## cobalt monoboride (CoB) (Pnma), (001) face, t_film = 7.8 Å
LDA results
density of electronic states g(E) within roughly 0.2 eV on either side of the Fermi level: 0.810 states/eV per atom

## rock-salt NbC (Fm-3m), (001) surface, 6.7 Å film
PW91 results
density of electronic states g(E) within roughly 0.2 eV on either side of the Fermi level: 0.395 states/eV per atom

## iron diantimonide (FeSb₂) (Pnnm), (010) face, t_film = 6.4 Å
r2SCAN results
remark: doubtful
density of electronic states g(E) within roughly 0.2 eV on either side of the Fermi level: 0.336 states/eV per atom

## chromium gallium carbide MAX phase(112̄0) slab, t_film = 7.1 Å
PBE results
remark: doubtful
density of electronic states g(E) within roughly 0.2 eV on either side of the Fermi level: 1.137 states/eV per atom

## InSn(101̄0) slab (P6₃/mmc), t_film = 12.0 Å
revPBE results
density of electronic states g(E) within roughly 0.2 eV on either side of the Fermi level: 0.571 states/eV per atom

## VFe₂Co (P4/mmm)
PBEsol results
remark: doubtful
density of electronic states g(E) within roughly 0.2 eV on either side of the Fermi level: 1.012 states/eV per atom
mean carrier speed at the Fermi energy: 2.184 10⁵ m/s
spin polarization around the Fermi energy: -63.22 %
VRH shear modulus G: 91.71 GPa
Hill Young's modulus E_H: 240.6 GPa
C11: 281.4 GPa

## zincblende Sn₀.₅Ge₀.₅
RPBE results
remark: doubtful
density of electronic states g(E) within roughly 0.2 eV on either side of the Fermi level: 0.029 states/eV per atom

## TiCrN2 (P4/mmm)
PBE results
density of electronic states g(E) within roughly 0.2 eV on either side of the Fermi level: 0.310 states/eV per atom
mean carrier speed at the Fermi energy: 5.824 10⁵ m/s
spin polarization around the Fermi energy: -18.58 %
largest local spin magnetic moment μ_spin: 2.538 μ_B

## rhombohedral elemental bismuth(0001) slab, t_film = 15.3 Å
LDA results
remark: doubtful
density of electronic states g(E) within roughly 0.2 eV on either side of the Fermi level: 0.144 states/eV per atom

## elemental iron (Fe), (110) slab, thickness ~11 Å, Ir replacing the outermost Fe atoms
LDA results
remark: doubtful
density of electronic states g(E) within roughly 0.2 eV on either side of the Fermi level: 1.628 states/eV per atom
largest local spin magnetic moment μ_spin: 0.000 μ_B

## TmZn (Pm-3m)
LDA results
density of electronic states g(E) within roughly 0.2 eV on either side of the Fermi level: 4.837 states/eV per atom
mean carrier speed at the Fermi energy: 0.698 10⁵ m/s
spin polarization around the Fermi energy: -88.99 %
largest local spin magnetic moment μ_spin: 1.224 μ_B

## Li₂CaSi(110) slab (P4/mmm), t_film = 5.0 Å
PBEsol results
remark: doubtful
density of electronic states g(E) within roughly 0.2 eV on either side of the Fermi level: 0.603 states/eV per atom